beta-indium monoselenide (P6$_{3}$/mmc), -1% uniaxial strain parallel to [1$\bar{1}$00] by r2SCAN+D3(BJ) -> lowest optical phonon at the zone centre (negative if imaginary) 16.39 cm⁻¹
monoclinic PbZnAsSb (Cc) by r²SCAN -> lattice constant a 8.735 Å, lattice constant b 8.738 Å, lattice constant c 7.598 Å, density 6.563 g/cm³, mean distance to the nearest neighbour 2.579 Å, β of the conventional cell 125.0 °
monoclinic yttrium(III) selenide (Y$_{2}$Se$_{3}$) (C2/c) by PBEsol -> formation energy -1.88 eV/atom
tetragonal GaFe$_{6}$Ge (P4/mmm) by AM05 -> density of states within about 0.2 eV of the Fermi level 0.531 states/eV per atom, spin polarisation near the Fermi level -64.41 %, largest spin moment on one atom 2.323 μB
orthorhombic Al$_{3}$In$_{2}$As$_{3}$Sb$_{2}$ (Imm2) by EV93 -> hole mass (harmonic mean over directions) 0.183 m_e
tetragonal Cu$_{2}$PtMn (I4/mmm), +1.5% uniaxial strain parallel to [110] by HSE06 -> density of states within about 0.2 eV of the Fermi level 0.268 states/eV per atom, spin polarisation near the Fermi level -24.86 %, largest spin moment on one atom 4.380 μB, energy relative to the unstrained cell 1.530 meV/atom, uniaxial stress, positive in tension 2.280 GPa
monoclinic niobium pentoxide (Nb$_{2}$O$_{5}$) (C2/m), +3% uniaxial strain parallel to [001] by LDA -> mean electronic relative permittivity 4.271, long-wavelength refractive index (mean over directions) 2.067 [observed: unstrained Nb2O5 (B, C2/c): refractive index 2.64 (at 632.8 nm)]
V2MoAl (Ama2) by AM05 -> formation energy -0.20 eV/atom
tetragonal cesium tetrachlorozincate (Cs$_{2}$ZnCl$_{4}$) (I4/mmm) by PET-OMat-S (machine-learned potential) -> shear modulus (Hill average) 6.59 GPa, Young's modulus (Hill average) 17.10 GPa, elastic constant C11 23.84 GPa, elastic constant C12 6.39 GPa, elastic constant C13 9.93 GPa, elastic constant C33 28.05 GPa
rhombohedral Tl$_{2}$MgS$_{4}$ (R$\bar{3}$m), with the lattice vectors of MgTl$_{2}$Se$_{4}$ by HSE06+D3(BJ) -> lowest optical phonon at the zone centre (negative if imaginary) 19.96 cm⁻¹
tetragonal cesium tin bromide (CsSnBr$_{3}$) (I4/mcm), with the lattice vectors of CsPbBr$_{3}$ by HSE06 -> calculated band gap 1.29 eV
monoclinic arsenic sulfoiodide (AsSI) (P2$_{1}$/m) by vdW-DF3-opt1 -> volume 28.5 Å³/atom
orthorhombic AuPtMo$_{2}$ (Cmmm) by PBEsol -> Poisson's ratio (Hill average) 0.303, longitudinal speed of sound in a polycrystal 5.259 km/s, transverse speed of sound in a polycrystal 2.798 km/s, elastic Debye temperature 374.4 K
AlGaSe2 (Cm), on the lattice of AlGaTe2 by r2SCAN+rVV10 -> calculated band gap 1.39 eV
orthorhombic CuNiLaCa (Amm2), uniaxial strain ∥ [001]: -4.5%, transverse dimensions constant by PET-OMAD-S (machine-learned potential) (remark: doubtful: it relaxed to a cell whose proportions differ from the given one's by over 8%) -> lowest optical phonon at the zone centre (negative if imaginary) 95.37 cm⁻¹
trigonal Al$_{3}$CuNiCo (P3m1), biaxial ε$_{∥}$ = -0.8%, (11$\bar{2}$0) plane by PBEsol -> density of states within about 0.2 eV of the Fermi level 0.420 states/eV per atom, Drude plasma energy (mean over directions) 5.041 eV, resistivity times mean free path, ρλ (mean over directions) 11.26 10⁻¹⁶ Ω m², energy relative to the unstrained cell 1.630 meV/atom, mean in-plane stress, positive in tension -2.758 GPa
Au6LiAg (Cmmm), +1.5% uniaxial strain along [010] by r2SCAN+SOC -> volume 16.9 Å³/atom
tetragonal ZnTiZr (I4mm) by PBEsol -> elastic constant C13 102.5 GPa, elastic constant C33 130.0 GPa, elastic constant C44 81.33 GPa, Drude plasma energy (mean over directions) 4.006 eV, Drude plasma energy (in the basal plane) 4.243 eV, Drude plasma energy (along c) 3.486 eV
Ga7P4As3 (R3m) by optB88-vdW -> calculated smallest direct gap 0.958 eV
cubic Zn$_{7}$Mo (Fm$\bar{3}$m) by r²SCAN -> resistivity at 300 K 17.2 μΩ cm
orthorhombic Ca$_{3}$GeO (Imma), ε$_{biax}$ = +2.25% in the (001) plane, all other strains zero by MACE-MPA-0+D3(BJ) (machine-learned potential) -> energy relative to the unstrained cell 9.470 meV/atom, mean in-plane stress, positive in tension 3.081 GPa
orthorhombic ZnCaBaTe$_{3}$ (Cmcm), +6.75% shear, axes [001] and [100] by HSE06 -> calculated smallest direct gap 2.280 eV
rhombohedral Ga$_{3}$InP$_{3}$Sb (R3m), biaxial ε$_{∥}$ = +0.5%, (0001) plane by r²SCAN -> lowest optical phonon at the zone centre (negative if imaginary) 45.85 cm⁻¹
rhombohedral Ga$_{5}$In$_{2}$P$_{3}$As$_{4}$ (R3m) by PBEsol -> bulk modulus 69 GPa